DFT results

A neutral Ca-on-Al antisite (site 1 of 5) in Ca2AgAl7 (P4mm) (40-atom cell) was studied in HSE, where its density of states within about 0.4 eV of the Fermi level equals 0.244 states/eV per atom.

Within SevenNet-0 (machine-learned potential), MgYPd4SnPb (C2/m) is found to have a volume of 19.2 Å³ per atom.

Within r²SCAN, the tetragonal Hf2Ir(1 0 0) surface (I4/mmm, #139) (6.5 Å thick film) is found to have a calculated band gap of 0.00 eV.

Within rev-vdW-DF2, monoclinic Au3GaInSb (P21/m, #11) (remark: doubtful: it includes the strain energy of another functional's geometry) is found to have an energy of formation of -0.14 eV per atom.

cubic InPd4Sr (F-43m, #216) was studied in MACE-MPA-0 (machine-learned potential), where its shear modulus (Hill average) equals 27.52 GPa, its Young's modulus (Hill average) equals 74.83 GPa, its elastic constant C11 equals 120.7 GPa, its elastic constant C12 equals 72.83 GPa, its elastic constant C44 equals 30.23 GPa and its Poisson's ratio (Hill average) equals 0.359.

orthorhombic Ni8Ti3Zr (Immm, #71) was studied in r²SCAN, where its density of states within about 0.4 eV of the Fermi level equals 0.861 states/eV per atom.

Within HSE, monoclinic CaCd4P6Sr3 (Cm, #8) is found to have a volume of 24.0 Å³ per atom.

trigonal C3Hf5N3Ti (P3m1, #156) was studied in BEEF-vdW, where its density of states within about 0.4 eV of the Fermi level equals 0.255 states/eV per atom.

N substituting for O (N_{O}) (site 2 of 4) in monoclinic Ba2CoO7Si2 (site fraction 1/28) was studied in HISS, where its calculated widest gap near the Fermi level equals 3.471 eV, its calculated gap between filled and empty levels equals 3.471 eV, its net spin moment of the cell equals 13 μB and its largest spin moment on one atom equals 2.744 μB.

tetragonal AlHf2In (P4/mmm, #123) was studied in DFT-LDA, where its calculated band gap equals 0.00 eV.

Within MACE-MPA-0 (machine-learned potential), tetragonal EuGe2Rh2 (I4/mmm, #139) is found to have a volume of 18.8 Å³ per atom.

Within r2SCAN+SOC, the neutral Au vacancy (V_{Au}) in tetragonal Au2Cu2Sn (P4/mbm, #127) (30-atom cell, chemical potentials of the pure elements) (remark: doubtful: it includes the strain energy of another functional's geometry) is found to have a defect formation energy of 0.71 eV.